Within r²SCAN, the (051) surface of MoPt2-type VPt2 (space group Immm) is found to have a work function of 4.93 eV.